{"compound": "monoclinic CuGd4LiO7", "space_group": "C2/m, #12", "method": "PBE+U", "net spin moment [μB/atom]": 0.00}
{"compound": "trigonal NiAg2Ge", "space_group": "P3m1, #156", "system": "P = 5 GPa", "method": "vdW-DF2", "V/N [Å³ per atom]": 16.9}
{"compound": "orthorhombic SiZrO4", "space_group": "Cmmm, #65", "method": "DFT (PBEsol)", "density [g/cm³]": 4.952, "mean nearest-neighbour distance [angstrom]": 1.849, "a [angstrom]": 6.361, "lattice constant b [angstrom]": 6.543, "cell length c [angstrom]": 2.954, "average nearest-neighbor distance at the 6-coordinate Si site [angstrom]": 1.840, "observed": "SiZrO4 (zircon, I41/amd): density 4.6 g/cm³ (natural zircon sand grains)"}
{"compound": "2H-Si0.5Ge0.5", "system": "(0001) biaxial strain, ε = -1.6%", "method": "PET-OMat-S (machine-learned potential)", "elastic strain energy [meV/atom]": 6.533, "average in-plane normal stress (+ tensile, − compressive) [GPa]": -3.085}
{"compound": "spinel CdY2S4", "system": "(001) biaxial strain, ε = +0.5%", "method": "r2SCAN meta-GGA", "electron effective mass [mₑ]": 0.26}
{"compound": "monoclinic ordered TiS1.25Te0.25Se0.5", "space_group": "Cm, #8", "system": "at the lattice parameters of Sn4S5TeSe2", "method": "DFT (PBEsol)", "remark": "doubtful: a control may not isolate what it is meant to, or may not be quite as described", "computed bandgap [eV]": 0.00}
{"compound": "Li4Mn3O8", "space_group": "R-3m", "method": "PBE+U", "formation energy from the elements [eV per atom]": -2.10}
{"compound": "BaSrMgTeO6", "space_group": "F-43m", "method": "DFT (PBE)", "V/N [Å³ per atom]": 13.4}
{"compound": "trigonal barium antimonate", "space_group": "P-31m, #162", "system": "(0001) biaxial strain, ε = +2.4%", "method": "CHGNet 0.3.0 (machine-learned potential)", "elastic strain energy [meV/atom]": 8.864, "average in-plane normal stress (+ tensile, − compressive) [GPa]": 3.817}
{"compound": "orthorhombic Sr3VSbBi2", "space_group": "Cmce, #64", "method": "DFT (PBE)", "V/N [Å³ per atom]": 36.2}
{"compound": "tetragonal Cu2HfSc", "space_group": "P4/mmm, #123", "method": "DFT-LDA", "near-Fermi-level density of states (DOS, window half-width ≈ 0.2 eV) [states/eV per atom]": 1.064}
{"compound": "orthorhombic ordered Zr0.25Ti0.75O2", "space_group": "C222, #21", "system": "uniaxially strained by +1% along [001]", "method": "GFN1-xTB (tight binding)", "elastic strain energy [meV/atom]": 0.532, "axial stress under uniaxial loading (tensile positive) [GPa]": 1.575}
{"compound": "trigonal ordered Na0.5Li2.5As", "space_group": "P3m1, #156", "method": "PET-OMat-S+D3(BJ) (machine-learned potential)", "formation energy from the elements [eV per atom]": -0.69}
{"compound": "Hf5S3Se7", "space_group": "Cm", "method": "PBE+D3(BJ)", "remark": "doubtful", "electron effective mass [mₑ]": 0.49}
{"compound": "rhombohedral zinc silicon nitride", "space_group": "R3m, #160", "system": "(0001) biaxial strain, ε = +1%", "method": "MACE-MPA-0 (machine-learned potential)", "V/N [Å³ per atom]": 11.0}
{"compound": "orthorhombic ordered Sn1.5Si1.5Ge2C", "space_group": "Pmm2, #25", "system": "(100) biaxial strain, ε = +1%", "method": "DFT (PBEsol)", "near-Fermi-level density of states (DOS, window half-width ≈ 0.4 eV) [states/eV per atom]": 0.170, "elastic strain energy [meV/atom]": 1.381, "average in-plane normal stress (+ tensile, − compressive) [GPa]": 1.350}
{"compound": "trigonal Ga3P2As", "space_group": "P3m1, #156", "system": "uniaxially strained by +2.25% along [0001]", "method": "GFN1-xTB (tight binding)", "lowest optical-branch frequency at the BZ center (negative for an imaginary mode) [cm-1]": 55.15}
{"compound": "CdSn5O6", "space_group": "P4mm", "method": "rev-vdW-DF2", "formation energy from the elements [eV per atom]": -1.32}
{"compound": "orthorhombic TiNiNaO4", "space_group": "Imma, #74", "method": "PBE+U", "net spin moment [μB/atom]": 0.14}
{"compound": "monoclinic Sn3InAu", "space_group": "Cc, #9", "system": "uniaxially strained by -1.5% along [001]", "method": "r2SCAN meta-GGA", "a [angstrom]": 11.78, "lattice constant b [angstrom]": 6.573, "cell length c [angstrom]": 6.493, "density [g/cm³]": 8.823, "mean nearest-neighbour distance [angstrom]": 2.871, "shortest Sn–neighbor distance in the first coordination shell [angstrom]": 2.856}
{"compound": "monoclinic PbGeF8", "space_group": "C2/m, #12", "method": "PBE+D3(BJ)", "electron effective mass [mₑ]": 0.87}
{"compound": "rhombohedral NbLi2PO6", "space_group": "R3, #146", "method": "DFT (PBE)", "remark": "doubtful", "directionally averaged hole effective mass (harmonic mean) [mₑ]": 3.008}
{"compound": "MnCoNi2", "space_group": "Pmmm", "method": "SevenNet-0 (machine-learned potential)", "V/N [Å³ per atom]": 11.1}
{"compound": "rhombohedral tricalcium tungstate", "space_group": "R-3, #148", "system": "(0001) biaxial strain, ε_∥ = +2%, ε_⊥ = 0", "method": "r2SCAN meta-GGA", "computed direct gap E_g,dir [eV]": 3.674}
{"compound": "Cd2WMoO8", "space_group": "P2", "system": "-1.2% uniaxial strain along [001]", "method": "DFT (PBEsol)", "remark": "doubtful", "directionally averaged hole effective mass (harmonic mean) [mₑ]": 1.011}
{"compound": "monoclinic ordered Sc0.6In0.4N", "space_group": "C2/m, #12", "method": "RPBE", "remark": "doubtful: it includes the strain energy of another functional's geometry", "formation energy from the elements [eV per atom]": -0.81}
{"compound": "orthorhombic ordered Sn0.2Si0.8C", "space_group": "Imm2, #44", "method": "DFT (PBEsol)", "compression modulus [GPa]": 201}
{"compound": "Cu2CdSnO4", "space_group": "I4mm", "system": "at 15 GPa", "method": "rev-vdW-DF2", "V/N [Å³ per atom]": 11.1}
{"compound": "tetragonal ordered Hf0.5Ti0.5O2", "space_group": "P-4m2, #115", "system": "P = 3 GPa", "method": "DFT-LDA", "remark": "doubtful", "directionally averaged hole effective mass (harmonic mean) [mₑ]": 1.073}
{"compound": "orthorhombic WCoP", "space_group": "Pnma, #62", "method": "DFT (PBE)", "net spin moment [μB/atom]": 0.00}
{"compound": "monoclinic GeHf3O8", "space_group": "P2/m, #10", "method": "DFT (PBE)", "density [g/cm³]": 8.494, "mean nearest-neighbour distance [angstrom]": 2.010, "a [angstrom]": 6.331, "lattice constant b [angstrom]": 6.737, "cell length c [angstrom]": 7.451, "conventional-cell β [deg]": 115.1}
{"compound": "trigonal silicon carbide", "space_group": "P3m1, #156", "system": "(0001) biaxial strain, ε = -0.75%", "method": "DFT (PBE)", "a [angstrom]": 3.071, "cell length c [angstrom]": 12.68, "density [g/cm³]": 3.215, "mean nearest-neighbour distance [angstrom]": 1.884, "shortest Si–neighbor distance in the first coordination shell [angstrom]": 1.883, "distance from silicon to the furthest atom in its first coordination sphere [angstrom]": 1.902, "observed": "unstrained SiC (phase not stated): density 3.2 g/cm³ (fibre)"}